First-principles data

Within r2SCAN with half a core hole, the mean spectrum of 8 random O atoms in amorphous InGaZnO4 of low density (5.53 g/cm³) (defect-free, quenched sample 8, 1 eV broadening, energy scale calibrated to ZnO's measured peak) (remark: such values missed their lab check; a learned potential made the glass) is found to have an O K-edge XANES onset energy at σ = 0.25 Mb of 532.09 eV, a center of gravity of the O K-edge absorption from 528 to 548 eV of 538.94 eV, a location of the 1st of 2 maxima in the O K-edge absorption cross-section of 535.4 eV and an energy position of oxygen K-edge XANES peak 2 of 2 of 538.0 eV.